{"compound": "ordered Hf0.5Zr0.5N", "space_group": "P3m1", "method": "PBE", "near-Fermi-level density of states (DOS, window half-width ≈ 0.4 eV) [states/eV per atom]": 0.263}
{"compound": "Ge2SbGaTe5", "space_group": "P3m1", "system": "neutral V_Ge (site 1 of 2), 36-atom supercell", "method": "r²SCAN", "remark": "doubtful", "near-Fermi-level density of states (DOS, window half-width ≈ 0.4 eV) [states/eV per atom]": 0.366}
{"compound": "A15 Nb3Ge", "system": "neutral V_Nb, 32-atom supercell", "method": "r²SCAN", "remark": "doubtful", "near-Fermi-level density of states (DOS, window half-width ≈ 0.4 eV) [states/eV per atom]": 0.874}
{"compound": "ordered Sn0.5Ge0.5", "space_group": "P3m1", "system": "Sb_Sn (site 2 of 3), site fraction 1/12", "method": "r²SCAN", "near-Fermi-level density of states (DOS, window half-width ≈ 0.4 eV) [states/eV per atom]": 0.145}
{"compound": "ordered Sn0.25Si0.5Ge0.25", "space_group": "P3m1", "method": "PBE", "near-Fermi-level density of states (DOS, window half-width ≈ 0.4 eV) [states/eV per atom]": 0.074}
{"compound": "beta-Ag2Te", "space_group": "P21/c", "method": "r2SCAN+SOC", "remark": "doubtful", "near-Fermi-level density of states (DOS, window half-width ≈ 0.4 eV) [states/eV per atom]": 0.040}
{"compound": "MgMn", "space_group": "Pm-3m", "method": "PBEsol", "near-Fermi-level density of states (DOS, window half-width ≈ 0.4 eV) [states/eV per atom]": 0.940, "maximum atom-resolved spin moment [μB]": 3.408}
{"compound": "NbB", "space_group": "I4/mmm", "method": "LDA", "near-Fermi-level density of states (DOS, window half-width ≈ 0.4 eV) [states/eV per atom]": 0.216}